bixbyite In2O3 (Ia-3), N on O's site, charge +3, spin 1, about C1 symmetry, nucleus: In with 5 O at 2.09 to 2.19 Å, 2.62 Å from the atom with the most spin by DD-PBE0 on HSE06 geometries (remark: the isotropic part lacks core polarization) → isotropic hyperfine coupling constant a_iso for ¹¹⁵In -37.3 MHz, ¹¹⁵In dipolar hyperfine coupling T (A∥ = A_iso + 2T) 4.16 MHz